Simulation summary

With PBEsol+DMFT, we obtain for Ti<sub>3</sub>TaO<sub>8</sub> (R-3) a long-time d-shell moment in the paramagnet (maximum over sites) of 0.266 μ_B, a max. d-shell μ<sub>inst</sub> of 1.193 μ_B and a QP mass enhancement of 1.366.
With PBEsol+DMFT, we obtain for ordered Mo<sub>0.5</sub>W<sub>0.5</sub>Si<sub>2</sub> (P4/nmm) a long-time d-shell moment in the paramagnet (maximum over sites) of 0.000 μ_B, a max. d-shell μ<sub>inst</sub> of 1.664 μ_B and a QP mass enhancement of 1.028.
With PBEsol+DMFT, we obtain for Sc3Co2Ag3 (P-62m) a long-time d-shell moment in the paramagnet (maximum over sites) of 0.185 μ_B, a max. d-shell μ<sub>inst</sub> of 1.407 μ_B and a QP mass enhancement of 1.234.
With PBEsol+DMFT, we obtain for VSi<sub>2</sub>C<sub>3</sub> (Cm) a long-time d-shell moment in the paramagnet (maximum over sites) of 0.511 μ_B, a max. d-shell μ<sub>inst</sub> of 1.771 μ_B and a QP mass enhancement of 1.372.